DFT results

gaseous Ge(triaz)2, triaz: 1,3-diisopropyltriazenido
functional: PBE0-D3(BJ)
shortest Ge-N distance, centre to ligand: 1.970 Å
r$_{max}$(Ge–N), central atom to ligand: 2.272 Å
partial charge on the central Ge from IAO population analysis: 0.46 e
atoms-in-molecules (AIM) charge of the central Ge atom: 1.19 e